crystal  symmetry  system  functional  remark  result
isolated W adatom on Mo(110) with 25% Zr in the top layer  -  -  r2SCAN+rVV10  this method missed its lab check on metal adatoms; the added element's arrangement is assumed  adsorption energy from the free atom (negative if bound) -6.599 eV
gaseous Mo((CH3)3CNH)Cp(CO)2  -  -  ωB97X-D3(BJ)  -  dipole moment 4.03 D
3C-SiC (F-43m) with Ti on 3.12% of the Si sites (1.5×10²¹ cm⁻³)  -  periodic array of neutral dopants, at the undoped r2SCAN lattice, no spin-orbit coupling  TASK on r2SCAN geometries  not checked against measurements  shift of the valence band edge on doping (aligned at the host's cores) -0.106 eV; spectral weight kept by the valence band edge 97 %; share of the valence band edge on Ti 2.5 %; shift of the conduction band edge on doping (aligned at the host's cores) 0.002 eV; spectral weight kept by the conduction band edge 91 %; share of the conduction band edge on Ti 7.0 %
shorted capacitor of polar (Pca21) Hf0.5Zr0.5O2 (001) on Ti-ended TiN(111) and under RuAl(110)  -  8 cation planes thick, ordered alloy, rock-salt TiN and CsCl-type RuAl strained to fit the film, abrupt single-domain model, polarization counted from cubic fluorite, polarized toward the top interface  r2SCAN+rVV10  not checked against measurements  out-of-plane zero-field polarization of the structure in the film's middle (counted from cubic fluorite) 61.6 μC/cm²; electric displacement field in the film's middle 63.8 μC/cm²; out-of-plane strain in the film's middle (relative to the bulk at the same in-plane lattice) -0.4 %; mean out-of-plane polar cation-anion offset in the bulk 0.29 Å
monoclinic HfO2  P21/c  nearest-neighbor Cu_i–Zr_Hf pair, charge 0, spin 1/2, about C1 symmetry, nucleus: O with 1 Cu at 1.95 Å and 3 Hf at 2.11 to 2.17 Å, 4.03 Å from the atom with the most spin  HSE06 hybrid DFT  this charge is never the stable one  principal ¹⁷O hyperfine value (smallest in size) -15.0 MHz; principal ¹⁷O hyperfine value (middle in size) -15.3 MHz; principal ¹⁷O hyperfine value (largest in size) -42.8 MHz; core-polarization part of the isotropic ¹⁷O hyperfine coupling 7.27 MHz
bare Al(111) surface  -  ordered monolayer of the phosphonic acid C12H27O3P (R-PO(OH)2 → RPO3* + H2, R = dodecyl), 3.63 molecules per nm², 1 per cell  rev-vdW-DF2  not checked against measurements  work function of the uncoated surface 4.27 eV
CuAu-type In0.5Ga0.5As  -  nearest-neighbor S_As–Be_Ga pair, In and Ga in alternate (001) planes (the real alloy is mostly random), charge 0, Cs symmetry, atom: the defect's Be, with 1 S and 3 As as neighbours  r2SCAN meta-GGA  -  on-site force constant (stiffest axis, with all other atoms held) 5.93 eV/Å²; on-site force constant (middle axis, with all other atoms held) 5.68 eV/Å²; on-site force constant (softest axis, with all other atoms held) 3.11 eV/Å²
BP (F-43m) with C on 3.12% of the B sites (1.3×10²¹ cm⁻³)  -  periodic array of neutral dopants, at the undoped r2SCAN lattice, no spin-orbit coupling  r2SCAN meta-GGA  not checked against measurements  shift on doping of the lowest level into which the conduction band edge splits -0.154 eV; spectral weight of the lowest level into which the conduction band edge splits 79 %; shift on doping of the second-lowest level into which the conduction band edge splits 0.042 eV; spectral weight of the second-lowest level into which the conduction band edge splits 15 %
GaN(0001) with 3 Cl per 4 outermost Ga atoms  -  etch step *GaCl2 + HCl(g) → *GaCl2-Cl + H (on 1 N), where Cl is shared with Ga and Ga (HCl splitting its H-Cl bond), 1.05 nm² cell  RPBE//r2SCAN+rVV10  not checked against measurements; a higher saddle may lie on the way; a lower path may exist; the polar slab has an unscreened field; the saddle covers only a later part of the step  activation barrier (from the adsorbed state) 2.98 eV; transition-state energy (relative to the separated reactants) 3.03 eV; overall barrier (largest rise from any state to a later one) 3.03 eV
adsorbed N2 on Ru(0001) with preadsorbed CO at 9.8 per nm²  -  1.02 nm² cell  rev-vdW-DF2  this method missed its lab check on clean surfaces  adsorption energy (negative if bound) -0.69 eV; change in adsorption energy from the clean surface (positive if weaker) 0.05 eV
C-doped InN (P63mc, 6.25% of In sites substituted, 2.0×10²¹ cm⁻³)  -  periodic array of neutral dopants, at the undoped r2SCAN lattice, site symmetry m, no spin-orbit coupling  LAK on r2SCAN geometries  not checked against measurements; the host is distorted throughout the cell; one dopant per cell can't show mixed charge states  number of free electrons per dopant 1
a 3-atom Ni cluster on bare CoSi2(111), ending in a Si-Co-Si trilayer  -  lowest form found, unreacted with the surface  r2SCAN+rVV10  this method missed its lab check; the flat form isn't level  binding energy per atom against isolated adatoms (positive if bound) -0.60 eV; energy to detach one atom as an isolated adatom 0.00 eV; energy per atom relative to the bulk metal -0.30 eV; binding energy per atom against free atoms (positive if bound) 5.15 eV
B4 ZnO  -  nearest-neighbor Li_Zn–Cu_Zn pair, charge 0, spin 1, about Cs symmetry, nucleus: Zn with 4 O at 1.96 to 2.01 Å, 3.3 Å from the atom with the most spin, mean of 2 alike  HSE06 hybrid DFT  the isotropic part lacks core polarization  isotropic ⁶⁷Zn hyperfine coupling a -2.91 MHz; axial ⁶⁷Zn hyperfine coupling b (A∥ = a + 2b) -0.25 MHz
(2×1)-reconstructed Si(100) carrying one F on every dimer atom  -  etch step F(g) → F (on the site's own Si), with the surface's Ge-Si (the named bond) parted (the first reaction of F• near the Si-Ge back bond of (*Ge)2(*SiF)SiF; Ge in place of two of the site's Si neighbours), 1.18 nm² cell  rev-vdW-DF2//r2SCAN+rVV10  not checked against measurements; its electronic state is in doubt  reaction energy (from the separated reactants to the product) -4.07 eV
Br loss from SiBr3CH3* to give SiBr2CH3* and Br* on the Si-terminated (210) facet of HfSi (axis convention b < c < a)  -  -  rev-vdW-DF2  this method missed its lab check; the saddle is mainly another motion than the bond's breaking  activation barrier from the adsorbed reactant 0.20 eV; energy of the transition state relative to the gas-phase reactant -0.69 eV
aqueous conversion of [Fe(C4H5O6)(H2O)4]⁺ (octahedral, quintet, ligand bound by 1 alcohol OH and 1 carboxyl O, protonated at alcohol O, carboxyl O and coordinated alcohol O) to [Fe(C4H5O6)(H2O)5]⁺ (octahedral, quintet, ligand bound by 1 carboxyl O, protonated at alcohol O ×2 and carboxyl O)  -  balanced by liquid water; ligand, in any protonation state: L-tartrate  LC-ωPBE-D3(BJ)/SMD//B3LYP-D4 with no outer waters  not checked against measurements  standard Gibbs energy change at 25 °C 8.6 kJ/mol